We ran HSE12s on orthorhombic BaPtGaPbGe (Aem2, No. 39) and found that its computed VBM–CBM gap is 0.0 eV.